Simulation summary

DFT-r2SCAN run on CoPdN in P4/mmm finished: largest atomic moment = 1.27 μB, magnetisation = 0.00 T, size of the spin polarisation at Fermi level = 0.00 %, lead of parallel spins over the best other order = -36 meV per magnetic atom
r2SCAN+rVV10 run on Hg₇Zn₈MnSe₈S₈ in R3m finished: largest atomic moment = 4.18 μB, magnetisation = 0.00 T, lead of parallel spins over the best other order = -8 meV per magnetic atom
DFT-r2SCAN run on Rh₂CoSi in Fm-3m finished: largest atomic moment = 2.04 μB, magnetisation = 0.66 T, size of the spin polarisation at Fermi level = 18 %, lead of parallel spins over the best other order = 99 meV per magnetic atom
DFT-r2SCAN run on La₄IrCu₂Si₃HBr in R3m finished: largest atomic moment = 0.13 μB, magnetisation = 0.02 T, size of the spin polarisation at Fermi level = 21 %, lead of parallel spins over the best other order = 15 meV per magnetic atom